Calculated properties

When inverse spinel SnZn$_2$O$_4$ [P4$_1$22, No. 91] is calculated with G0W0 from r2SCAN, the calculated difference between the direct and fundamental G0W0 band gaps without excitonic effects is 0.00 eV.
When Sn$_3$BaO$_4$ [P2$_1$/c, No. 14] is calculated with G0W0 from r2SCAN, the calculated difference between the direct and fundamental G0W0 band gaps without excitonic effects is 0.07 eV.
We ran G0W0 from r2SCAN on AgSbTeO$_2$F$_6$ [P2$_1$/c, No. 14] and found that its calculated difference between the direct and fundamental G0W0 band gaps without excitonic effects is 0.00 eV.
When Mo$_2$AlLiO$_8$ [P$\bar{1}$, No. 2] is calculated with G0W0 from r2SCAN, the calculated difference between the direct and fundamental G0W0 band gaps without excitonic effects is 0.03 eV.
When Sm2MgPdO6 [P21/c] is calculated with G0W0 from r2SCAN (remark: 4f levels left out), the calculated difference between the direct and fundamental G0W0 band gaps without excitonic effects is 0.00 eV.
We ran G0W0 from r2SCAN on Ba3La4O9 [R3] and found that its calculated difference between the direct and fundamental G0W0 band gaps without excitonic effects is 0.00 eV.
When AlY$_3$O$_6$ [Cmc2$_1$, No. 36] is calculated with G0W0 from r2SCAN, the calculated difference between the direct and fundamental G0W0 band gaps without excitonic effects is 0.14 eV.
We ran G0W0 from r2SCAN on Sn$_3$F$_8$ [P2$_1$/c, No. 14] and found that its calculated difference between the direct and fundamental G0W0 band gaps without excitonic effects is 0.19 eV.
When GaN$_3$H$_9$F$_3$ [P2$_1$/c, No. 14] is calculated with G0W0 from r2SCAN, the calculated difference between the direct and fundamental G0W0 band gaps without excitonic effects is 0.03 eV.
When ZrMgO$_3$ [R$\bar{3}$, No. 148] is calculated with G0W0 from r2SCAN, the calculated difference between the direct and fundamental G0W0 band gaps without excitonic effects is 0.01 eV.
When scheelite-type ZrGeO$_4$ is calculated with G0W0 from r2SCAN, the calculated difference between the direct and fundamental G0W0 band gaps without excitonic effects is 0.14 eV.
We ran G0W0 from r2SCAN on Al4SiC4 [P63mc] and found that its calculated difference between the direct and fundamental G0W0 band gaps without excitonic effects is 0.71 eV.
We ran G0W0 from r2SCAN on pyrochlore Y2Ti2O7 [Fd-3m] and found that its calculated difference between the direct and fundamental G0W0 band gaps without excitonic effects is 0.04 eV.
We ran G0W0 from r2SCAN on Mg$_3$TeO$_6$ [R$\bar{3}$, No. 148] and found that its calculated difference between the direct and fundamental G0W0 band gaps without excitonic effects is 0.24 eV.
We ran G0W0 from r2SCAN on Ruddlesden-Popper Ti$_2$Ca$_3$O$_7$ and found that its calculated difference between the direct and fundamental G0W0 band gaps without excitonic effects is 0.06 eV.
When fergusonite TaLuO$_4$ [C2/c, No. 15] is calculated with G0W0 from r2SCAN, the calculated difference between the direct and fundamental G0W0 band gaps without excitonic effects is 0.14 eV.
When ScSbO$_3$ [Pmmn, No. 59] is calculated with G0W0 from r2SCAN, the calculated difference between the direct and fundamental G0W0 band gaps without excitonic effects is 0.17 eV.
When Ba2MgO3 [Immm] is calculated with G0W0 from r2SCAN, the calculated difference between the direct and fundamental G0W0 band gaps without excitonic effects is 0.22 eV.
When In$_4$CdP$_4$Se [R3m, No. 160] is calculated with G0W0 from r2SCAN, the calculated difference between the direct and fundamental G0W0 band gaps without excitonic effects is 0.00 eV.
When ordered In$_{0.25}$Ga$_{0.75}$N [Cm, No. 8] is calculated with G0W0 from r2SCAN, the calculated difference between the direct and fundamental G0W0 band gaps without excitonic effects is 0.00 eV.
We ran G0W0 from r2SCAN on ZnSnC$_8$O$_8$N$_{12}$H$_{20}$Cl$_4$ [P$\bar{1}$, No. 2] and found that its calculated difference between the direct and fundamental G0W0 band gaps without excitonic effects is 0.00 eV.
We ran G0W0 from r2SCAN on LaAsO3 [P21/m] and found that its calculated difference between the direct and fundamental G0W0 band gaps without excitonic effects is 0.00 eV.
We ran G0W0 from r2SCAN on Zn$_3$SeS$_2$ [Cc, No. 9] and found that its calculated difference between the direct and fundamental G0W0 band gaps without excitonic effects is 0.00 eV.
When Ba3SbBO3 [P63/mmc] is calculated with G0W0 from r2SCAN, the calculated difference between the direct and fundamental G0W0 band gaps without excitonic effects is 0.04 eV.
When ilmenite-type MgGeO$_3$ is calculated with G0W0 from r2SCAN, the calculated difference between the direct and fundamental G0W0 band gaps without excitonic effects is 0.14 eV.
We ran G0W0 from r2SCAN on Ruddlesden-Popper Ti$_3$Ca$_4$O$_{10}$ and found that its calculated difference between the direct and fundamental G0W0 band gaps without excitonic effects is 0.05 eV.
When MgO [Fm$\bar{3}$m, No. 225] is calculated with G0W0 from r2SCAN, the calculated difference between the direct and fundamental G0W0 band gaps without excitonic effects is 0.00 eV.
We ran G0W0 from r2SCAN on AgCs$_2$SbCl$_6$ double perovskite and found that its calculated difference between the direct and fundamental G0W0 band gaps without excitonic effects is 1.17 eV.
When Nd$_2$Ce$_2$O$_7$ [Fd$\bar{3}$m, No. 227] is calculated with G0W0 from r2SCAN (remark: 4f levels left out), the calculated difference between the direct and fundamental G0W0 band gaps without excitonic effects is 0.14 eV.
When ilmenite-type SnMgO$_3$ is calculated with G0W0 from r2SCAN, the calculated difference between the direct and fundamental G0W0 band gaps without excitonic effects is 0.22 eV.
When SrBi2O6 [P-31m] is calculated with G0W0 from r2SCAN, the calculated difference between the direct and fundamental G0W0 band gaps without excitonic effects is 0.22 eV.
We ran G0W0 from r2SCAN on CsScSe$_2$O$_6$ [Pnma, No. 62] and found that its calculated difference between the direct and fundamental G0W0 band gaps without excitonic effects is 0.03 eV.